Q: What does r2SCAN give for PbReO3 (Imma)?
A: The V/N is 12.7 Å3/atom.

Q: What does r2SCAN give for Re3B (R-3c, No. 167)?
A: The net magnetic moment μ is 0.00 Bohr magnetons per atom.

Task: estimate the r2SCAN+rVV10 result for Zr2OSe3 (R-3m, No. 166).
Answer: net magnetic moment μ 0.00 Bohr magnetons per atom

Q: What does r2SCAN+rVV10 give for Bi2RuO5 (P1, No. 1)?
A: The V/N is 13.9 Å3/atom.

Q: What does r2SCAN+U give for BaTi3O7 (R-3m, No. 166)?
A: The net magnetic moment μ is 0.00 Bohr magnetons per atom.

Task: estimate the AMSET (on r2SCAN's bands) result for In3Te4Br (Pna21, No. 33).
Answer: electron mobility in the cell 126.6 cm² V⁻¹ s⁻¹ and hole mobility in the cell 10.2 cm² V⁻¹ s⁻¹

Task: estimate the r2SCAN result for BiInO3 (Pnma, No. 62).
Answer: calculated bandgap energy 3.00 eV

Task: estimate the r2SCAN+rVV10 result for CrRuO5 (P4/n, No. 85).
Answer: net magnetic moment μ 0.00 Bohr magnetons per atom

Task: estimate the r2SCAN+rVV10 result for In2Sn2O5 (C2/m).
Answer: V/N 16.9 Å3/atom

Task: estimate the r2SCAN result for Ti4O3N2 (C2/m, No. 12) (remark: the magnetic order is undecided).
Answer: largest atomic magnetic moment 0.71 μ_B, magnetic polarization J 0.00 T, abs(P(EF)) 0.00 % and ferromagnetic stabilization energy relative to the lowest competing magnetic order -1 meV per magnetic atom

Task: estimate the PBEsol result for a (210)-oriented CoRhAs surface (Pnma, No. 62).
Answer: work function 4.76 eV

Q: What does r2SCAN+rVV10 give for Ta3SiBi2 (Cm)?
A: The calculated bandgap energy is 0.00 eV.